r²SCAN gives trigonal Hf2NbSe2Te4 [#156] a calculated band gap of 0.00 eV.
r2SCAN0+SOC predicts that tetragonal CsRbH2Br4 [#97] (same cell size and shape as CsRbH2Cl4) has a calculated band gap of 6.66 eV.
HSE gives monoclinic HfZrTi2Si2 [#8] a calculated band gap of 0.00 eV.
r2SCAN+SOC predicts that BaCuGa3 [I4mm] (on the lattice of BaCuSn3) has a calculated band gap of 0.00 eV.
HSE06+D3(BJ) predicts that trigonal In3Ga5Se5S3 [#156] ((0001) biaxial strain, ε = -0.75%) has a calculated band gap of 1.78 eV.
DFT-LDA gives rhombohedral LiCaRuGa3 [#160] (under biaxial strain of +1.5% in the (0001) plane, other dimensions fixed) a calculated band gap of 0.00 eV.
r2SCAN+SOC gives tetragonal Pd7In [#139] a calculated band gap of 0.00 eV.
HSE gives K2TlI3 [Immm] a calculated band gap of 4.08 eV.
PBEsol+D3 predicts that monoclinic Sr3NF3 [#11] (same cell size and shape as Ba3NF3) has a calculated band gap of 1.55 eV.
HISS predicts that rhombohedral TiNb2Si2C5 [#160] (same cell size and shape as HfNb2Si2C5) has a calculated band gap of 0.00 eV.
WC predicts that trigonal Au2Al3 [#164] has a calculated band gap of 0.00 eV.
M08-HX predicts that monoclinic LiC2N2Br [#12] has a calculated band gap of 8.53 eV.